* bare Ru(0001) surface versus a methylated amorphous SiO2 surface used to model SiOCH, with 2.8 Si-CH3 and 1.4 OH per nm², initial uptake of bis(ethylcyclopentadienyl)ruthenium after the inhibitor aniline (100 Pa; a full layer wherever it stays), precursor at 10 Pa: transition-state theory on r²SCAN+rVV10 (no better than guessing on published processes) (remark: this method missed its lab check on sticking probabilities; first steps on ideal surfaces, not a film's selectivity; one patch of a glass that a learned potential made; the slab may have a lower form; this approach missed its lab check on selectivity; uptake on Ru(0001) may be too high; uptake on SiOCH is rough) log10 of the uptake rate ratio of Ru(0001) to SiOCH at 250 °C 18.6, log10 of the uptake rate ratio of Ru(0001) to SiOCH at 350 °C 15.6